Simulation summary

Q: What does r²SCAN+rVV10 give for Pt3Bi4Te2 (P31m)?
A: The calculated band gap is 0.00 eV.

Task: estimate the r2SCAN result for the Sc-Zr-Pt-Zn compound ScZrPt2Zn2 (P-3m1, trigonal).
Answer: calculated band gap 0.00 eV

Task: estimate the HSE06 result for the rubidium yttrium platinum oxide Rb2Y2PtO6 (C2/m, monoclinic).
Answer: calculated band gap 4.04 eV

Task: estimate the HSE06 result for the calcium gadolinium oxide CaGd2O4 (Cmcm, orthorhombic).
Answer: calculated band gap 4.48 eV

Task: estimate the HSE06 result for FeAl2F9 (P-3m1).
Answer: calculated band gap 5.68 eV

Q: What does HSE06 give for pyrochlore Y2Pt2O7?
A: The calculated band gap is 3.15 eV.

Task: estimate the HSE06 result for CaLa2CoO6 (P-1).
Answer: calculated band gap 3.10 eV

Q: What does HSE06 give for the radium zinc hydride RaZnH4 (Pnma, orthorhombic)?
A: The calculated band gap is 4.22 eV.

Task: estimate the r²SCAN+U result for the lithium manganese iron oxide Li8Mn2Fe2O11 (P1, triclinic).
Answer: calculated band gap 1.37 eV

Task: estimate the r²SCAN+rVV10 result for RbZnAlAs2 (Cmme).
Answer: calculated band gap 1.31 eV

Task: estimate the HSE06 result for ScPO4·2H2O (P21/c).
Answer: calculated band gap 7.11 eV

Task: estimate the HSE06 result for Tl3MnSb2Te6 (C2/m).
Answer: calculated band gap 0.00 eV